An O atom (neighbours Ga at 1.83 Å (which has 4 O), Ga at 1.87 Å (4 O), In at 2.17 Å (6 O)) in a-InGaZnO4 (pristine, quenched model 7) was studied in LAK ΔSCF on r²SCAN geometries (remark: not checked against measurements; a learned potential made the glass), where its XPS chemical shift ΔE_b of the O 1s level relative to its mean in the defect-free film equals 0.04 eV.